Simulation summary

| crystal | symmetry | case | functional | remark | lowest principal value of the migration dipole tensor, P_saddle − ⟨P_ground⟩ with the ground state averaged over its orientations (positive when it dilates the lattice) [eV] | second-largest eigenvalue of the migration dipole tensor P_sad − ⟨Pgs⟩, ground state averaged over its orientations, positive sign for dilation [eV] | largest eigenvalue of ΔPij = Pij(saddle) − ⟨Pij(ground state)⟩ averaged over orientations (positive for lattice expansion) [eV] |
|---|---|---|---|---|---|---|---|
| zinc-blende AlAs | F-43m | Si migration by the interstitial mechanism, path: the lowest for long-range travel, charge +2 | HSE06 | not checked against measurements | 1.4 | 4.7 | 4.7 |
| sinoite (Si2N2O) | - | K_i migration, path: the lowest for long-range travel along one line, charge +1 | HSE06 | not checked against measurements | -4.9 | -0.6 | 8.4 |
| Au | Fm-3m | Sn migration by the vacancy mechanism, path: the lowest for long-range travel, on Au's site, paired with a vacancy of Au | r2SCAN | a rival form or path lies close; the same calculation in PBEsol missed its lab check | 1.0 | 2.0 | 5.4 |
| cubic Y2O3 | - | Ti_i migration, path: the lowest for long-range travel, charge +2 | PBEsol | the supercell may bias an open shell's anisotropy; not checked against measurements | -4.8 | 5.5 | 10.3 |